First-principles data

Compound  Symmetry  Case  Theory  Bulk modulus [GPa]
AlScZnTe$_{4}$  I$\bar{4}$, No. 82  -  PET-OMAD-S (machine-learned potential)  25
Hg$_{8}$SeTe$_{7}$  Pmm2, No. 25  -  GGA-PBEsol  43
FeTaSc$_{2}$  Imm2, No. 44  -  PET-OMat-S (machine-learned potential)  97
LaKO$_{2}$  P6$_{3}$/mmc, No. 194  under 10 GPa pressure  r²SCAN  113
Al$_{2}$Ir$_{3}$Ta  P4/mmm, No. 123  -  HSE  277
HfAg$_{3}$F$_{7}$  R3m, No. 160  -  PET-MAD-S 1.6 (machine-learned potential)  59
Cd2Hg2SeTe3  Cm  -  PET-OMat-S (machine-learned potential)  36
NiAg  Pmma  -  EAM (force field)  125